First-principles data

When the band of the Si-O stretch of O bonded to Hf and Si (mixed with the Si-O stretch of OH bonded to Si; one mode per cell) at the reacting site before the step O-H* + O-Hf(C5H5)(NMe2)2* → (O)2Hf(C5H5)(NMe2)* + HNMe2 (earlier: HfCp(NMe2)3 binds at O-H and loses NMe2 as HNMe2) on amorphous SiO2 with 4.1 OH/nm² (supercell cross-section 1.5 nm²) is calculated with r2SCAN+rVV10 (remark: not checked against measurements; one small patch, and a learned potential made the glass), the infrared intensity per cell for polarization perpendicular to the surface is 23 km/mol.